DFT results

Crystal, Symmetry, Case, Functional, Largest single-site spin moment (m_max) [μB]
cesium nickel oxide (Cs2NiO2), No. 139, "V_Cs^{0} center, supercell size: 25 atoms", PBEsol, 1.068
yttrium titanium aluminum oxide (YTiAl2O6), No. 146, -, PBEsol, 0.754